First-principles data

Li2WO4 (space group Fd-3m) by r2SCAN => bulk modulus K 73 GPa
orthorhombic C₂Hf₂NZr (space group Immm) by r2SCAN => bulk modulus K 253 GPa
monoclinic La₄RhTe₃ (space group P2/c) by r2SCAN+rVV10 => bulk modulus K 52 GPa
LiSc5Hf2(AsO4)8 (space group I-42m) by r2SCAN => bulk modulus K 157 GPa